DFT results

Ba2TiPbO6 in Fm-3m
functional: revPBE
hole mass (harmonic mean over directions): 1.293 m_e

LaLuTa2S8 in Cm, No. 8, using the LaScTa2S8 cell parameters
functional: r²SCAN+rVV10
hole mass (harmonic mean over directions): 1.358 m_e